Calculated properties

[harmonic transition-state theory on RPBE//rev-vdW-DF2] HCHO* → HCO* + H* on Ru(0001) with 1.3 2,3-dimethylbutadiene molecules per nm² preadsorbed, 1.59 nm² cell, dmbd: 2,3-dimethylbutadiene (remark: any barrier to entering the layer is left out): log10 of the reactive sticking coefficient at 300 °C, neglecting site blocking by the layer = -0.3
[harmonic transition-state theory on r2SCAN+rVV10//rev-vdW-DF2] reaction Mo((CH3)3CN)2Cl2* → Mo((CH3)3CN)Cl2* + (CH3)3CN* on Mo(110) precovered with 3.4 C2H5 per nm², A = 1.75 nm² (remark: the same calculation in rev-vdW-DF2 missed its lab check on clean surfaces' barriers; may be too fast, as any rise to the separated fragments isn't counted): log10 of the reactive sticking coefficient at 300 °C, neglecting site blocking by the layer = 0.0
[harmonic transition-state theory on optB88-vdW//rev-vdW-DF2] MoI4* dissociation to MoI3* + I* on the (112) face of Si-terminated tetragonal MoSi2 carrying 6.5 CH3 per nm², A = 1.24 nm² (remark: the same calculation in rev-vdW-DF2 missed its lab check on clean surfaces' barriers; the layer has a lower arrangement that the search missed; the barrier may be far too high, as the path may not begin at the reactant's lowest pose; the surface itself rearranges; the layer rearranges into a higher form than its reference, and a lower one may exist; close to its periodic image, so may depend on the cell's size; may include a further rebuilding of the surface; getting through the layer probably has a higher barrier; may be too fast, as any rise to the separated fragments isn't counted): log10 of the reactive sticking coefficient at 300 °C, neglecting site blocking by the layer = -10.7
[harmonic transition-state theory on r2SCAN+rVV10//rev-vdW-DF2] hydrogen loss from adsorbed CH3CH2I (CH3CH2I* → CH2CH2I* + H*) on the Ir(111) slab carrying 1.9 preadsorbed C5H4Me groups per nm², A = 1.61 nm² (remark: the same calculation in rev-vdW-DF2 missed its lab check on clean surfaces' barriers; any barrier to entering the layer is left out; further bonds break past the saddle): log10 of the reactive sticking coefficient at 300 °C, neglecting site blocking by the layer = 0.0
[harmonic transition-state theory on r2SCAN+rVV10//rev-vdW-DF2] HCHO(ads) → HCO(ads) + H(ads) on Me-amd-precovered (2.5 nm⁻²) Rh(111), 1.57 nm² cell, Me-amd: N,N'-dimethylacetamidinate (remark: the same calculation in rev-vdW-DF2 missed its lab check on clean surfaces' barriers; any barrier to entering the layer is left out; the slab's lower magnetic state isn't used): log10 of the reactive sticking coefficient at 300 °C, neglecting site blocking by the layer = 0.0
[harmonic transition-state theory on RPBE//rev-vdW-DF2] reaction Sc(Me-amd)Cp2* → ScCp2* + Me-amd* on Al/Sc-terminated Al3Sc(111) precovered with 6.9 CH3 per nm², 2.03 nm² cell, Me-amd: N,N'-dimethylacetamidinate (remark: the layer rearranges into a higher form than its reference, and a lower one may exist; DFT didn't follow the whole path; may be too fast, as any rise to the separated fragments isn't counted): log10 of the reactive sticking coefficient at 300 °C, neglecting site blocking by the layer = -50.1
[harmonic transition-state theory on rev-vdW-DF2] the reaction Ni(iPr-amd)2* → Ni(CH3CH(CH3)NC(CH3)NC(CH3)CH3)(iPr-amd)* + H* on Al/Ni-terminated NiAl(110) precovered with 1.8 CH3CH(CH2)CH3 per nm², 1.64 nm² cell, iPr-amd: N,N'-diisopropylacetamidinate (remark: this method missed its lab check on clean surfaces' barriers; any barrier to entering the layer is left out; may be too fast, as any rise to the separated fragments isn't counted): log10 of the reactive sticking coefficient at 300 °C, neglecting site blocking by the layer = -3.6
[harmonic transition-state theory on rev-vdW-DF2] the reaction SiH2I2* → SiH2I* + I* on Ni/Si-terminated NiSi(111) precovered with 7.8 Ni per nm², 1.16 nm² cell (remark: this method missed its lab check on clean surfaces' barriers; the path may rise further; only an estimate, as no saddle converged; further bonds break past the saddle): log10 of the reactive sticking coefficient at 300 °C = 0.0